formula  symmetry  system  functional  remark  substitution energy [eV]
Ba$_{4}$SeTe$_{3}$  Cmmm  P-on-Se substitution, 1 in 4  optB86b-vdW  doubtful: it includes the strain energy of another functional's geometry  3.07
Mg$_{4}$As$_{3}$  I$\bar{4}$3d  Ag-on-Mg substitution, 1 in 16  DFT (r2SCAN)  -  0.67
Pd5AgSi  P4/mmm  Au substituting for Pd (12-fold site), 1 in 20  TM  doubtful: it includes the strain energy of another functional's geometry  -0.16
C40 CrSi2  P6222  Br substituting for Si, 1 in 18  DFT (r2SCAN)  doubtful  5.94
HgCdTe$_{2}$  P3m1  Bi-on-Te substitution (site 4 of 6), 1 in 24  DFT (PBEsol)  -  1.09
Zn$_{2}$Cd$_{4}$STe$_{5}$  Cm  Se-on-Te substitution (site 1 of 5), 1 in 15  hybrid DFT (HSE06)  doubtful: it includes the strain energy of another functional's geometry  -0.44
Ni$_{2}$LaO$_{4}$  C2/c  Ba-on-La substitution, 1 in 4  r2SCAN+rVV10  -  3.13
In7P2As2Sb3  Cm  Ge substituting for As (site 2 of 2), 1 in 6  MACE-MPA-0 (machine-learned potential)  -  0.74
BiCa$_{2}$AsO$_{6}$  Cmc2$_{1}$  Sb-on-Bi substitution, 1 in 4  MS-B86bl  doubtful: it includes the strain energy of another functional's geometry  -0.38
Na5Li3  Im-3m  Mg substituting for Na (next to 8 Na), 1 in 20  DFT (PBEsol)  doubtful  0.32
SiGe  Pnnm  Sb-on-Ge substitution, 1 in 16  DFT (r2SCAN)  -  1.16
Al$_{6}$Ge$_{5}$  R$\bar{3}$c  Pd-on-Al substitution, 1 in 24  DFT-LDA  doubtful: it includes the strain energy of another functional's geometry  0.12
silicon carbide (SiC)  P3m1  S-on-C substitution (site 2 of 5), 1 in 20  r2SCAN+D3(BJ)-ATM  doubtful: the cell, or its vacuum, may be too small for this result  2.56
NbIr  P4/mmm  Ta substituting for Nb, 1 in 16  r2SCAN+SOC  -  -0.18
Cu$_{2}$MgSiS$_{2}$Se$_{2}$  C2  N-on-S substitution, 1 in 8  PET-OMat-S (machine-learned potential)  -  1.06
Pd$_{6}$Ge$_{2}$Sb  P31m  Pb-on-Sb substitution, 1 in 6  BEEF-vdW  doubtful: it includes the strain energy of another functional's geometry  0.80